DFT results

8H-ZnS, -3% biaxial strain in the (0001) plane | HSE06@PBE | computed band gap 3.2 eV [lab value: unstrained ZnS (8H, P63mc): band gap 3.83 eV]
tetragonal ordered Mg0.5Zn0.5O (No. 115), -0.75% biaxial strain in the (001) plane | optB88-vdW | volume 12 Å³ per atom